Task: estimate the WC result for neutral Li on the Nb site (Li_Nb) in Li2TaNbO6 in #146 (40-atom cell).
Answer: calculated widest gap near the Fermi level 3.206 eV and calculated gap between filled and empty levels 0.000 eV